Computed values

| crystal | space group | system | method | remark | result |
|---|---|---|---|---|---|
| YPdAs2 | C2/m | Zn substituting for Pd, 1 in 8 | r2SCAN | doubtful: the cells may differ in a second way, such as a distortion that only some of them made, so their differences needn't come from the stated change | a-axis lattice constant 5.660 Å; length of lattice vector b 5.665 Å; c lattice constant 10.22 Å; average bond length at the dopant site (8 nearest neighbors) 2.676 Å; relative variation of the volume per atom -0.172 % |
| MgLa2SiO6 | I4/m | (100) surface, 8.0 Å film | HSE06 | - | valence band maximum below the vacuum level 6.91 eV |